DFT results

AlSiO3(OH) in P21/c, (10-1) surface, ending in O over H by r2SCAN → surface energy 0.99 J/m2
(0001) HfS2 surface in P63/mmc, S-terminated, with Hf beneath by r²SCAN+rVV10 → surface energy 0.10 J/m2